| Formula | Space group | Case | Method | Remark | Result | experimental value |
|---|---|---|---|---|---|---|
| monoclinic Al3InN3As | #6 | - | SCAN | - | D(E) averaged from about 0.2 eV below to about 0.2 eV above EF 0.063 states/eV per atom | - |
| Ga2AlPAs2 | P3m1 | - | DFT (PBEsol) | - | hole eff. mass (directional harmonic avg.) 0.144 mₑ; shear modulus (VRH average) 44.52 GPa; Hill Young's modulus EH 111.7 GPa; c11 144.0 GPa; c12 46.95 GPa | - |
| monoclinic CdKClBr2 | #11 | fixed RbCdClBr2 cell | DFT (r2SCAN) | - | calculated electronic band gap 3.5 eV | - |
| cubic SrTiO3 | Pm-3m | +2.25% shear strain between [110] and [001] | DFT-LDA | - | elastic strain energy 2.223 meV per atom; shear stress component 2.780 GPa | - |
| AlInGa2O4F4 | Amm2 | - | DFT (PBEsol) | - | bulk modulus B 122 GPa | - |
| chalcopyrite ZnSiN2 | - | - | DFT (PBEsol) | - | bulk modulus B 211 GPa | - |
| Cd3Sn3S4Se2 | P3m1 | - | DFT (r2SCAN) | - | shear modulus (VRH average) 28.78 GPa; Hill Young's modulus EH 75.35 GPa; c11 101.3 GPa; c12 47.41 GPa; c13 48.98 GPa; c33 98.43 GPa | - |
| Ge2Sn3 | R3m | +4.5% biaxial strain in the (0001) plane | SG4 | - | elastic strain energy 35.67 meV per atom; avg. in-plane stress (+ = tension) 4.128 GPa | - |
| W2MoS6 | Cm | -1.2% biaxial strain in the (001) plane | rVV10 | - | lowest zone-center optical phonon frequency (negative if imaginary) 104.8 1/cm | - |
| hexagonal MoN | #194 | +1% strain along [0001], no Poisson relaxation | DFT (r2SCAN) | - | D(E) averaged from about 0.2 eV below to about 0.2 eV above EF 0.356 states/eV per atom; elastic strain energy 2.336 meV per atom; uniaxial stress (+ tensile, − compressive) 7.426 GPa | - |
| Sb4Se3Te3 | Cm | - | HSE06+D3 | - | calculated electronic band gap 0.3 eV | Sb2Se1.5Te1.5 (alloy): optical gap = 0.09 eV (optical properties) |
| tetragonal MgHf | #129 | - | hybrid DFT (HSE06) | - | D(E) averaged from about 0.2 eV below to about 0.2 eV above EF 0.266 states/eV per atom; mean Fermi speed 5.859 10⁵ m/s | - |
| LaGeAl | P-6m2 | - | WC | - | ΔEf -0.7 eV per atom | - |
| HfTaRh6 | P4/mmm | - | DFT (PBEsol) | - | bulk modulus B 269 GPa | - |
| Ba3PtO4 | I4/mmm | - | hybrid DFT (HSE06) | - | ΔEf -2.2 eV per atom | - |
| antifluorite Ca2Ge | - | (001)-plane biaxial strain: +1.5%, cell clamped out of plane | GLLB-SC | - | calculated lowest direct bandgap 1.569 eV | - |
| Mg3HgS4 | P-43m | - | DFT (r2SCAN) | without LO-TO splitting | highest optical phonon frequency at Γ 348 1/cm | - |
| rhombohedral IrRbS2 | #160 | - | DFT (r2SCAN) | - | V/N 21 Å³/atom | - |
| monoclinic RuMo3 | #10 | fixed Mo3Ag cell | r2SCAN+SOC | - | D(E) averaged from about 0.2 eV below to about 0.2 eV above EF 1.121 states/eV per atom; mean Fermi speed 3.859 10⁵ m/s | - |
| CuPt-ordered In0.5Ga0.5P | #160 | +3% (10-10) biaxial strain | DFT (PBEsol) | - | V/N 24 Å³/atom | - |
| hexagonal CdBaSe2 | #194 | - | HSE12+SOC | - | conduction-band effective mass 0.18 mₑ | - |
| trigonal InSiCN | #156 | - | DFT (PBEsol) | - | conduction-band effective mass 0.22 mₑ | - |
| trigonal Sn2Ir2Mg | #164 | - | hybrid DFT (HSE06) | without LO-TO splitting | highest optical phonon frequency at Γ 303 1/cm | - |
| tetragonal RuIrCaGe2 | #119 | - | HISS | without LO-TO splitting | highest optical phonon frequency at Γ 287 1/cm | - |